Computed values

We ran DFT-r2SCAN on the (110) surface of Pd5Ge [C2/m] (4.4 Å film) and found that its surface energy is 1.44 J/m2.